DFT results

AgLaNb2O7 in I-4m2, tetragonal was studied in r²SCAN, where its energy above the convex hull equals 54 meV atom⁻¹, its atomization energy per atom equals 6.36 eV atom⁻¹ and its density ρ equals 5.58 g/cm^3.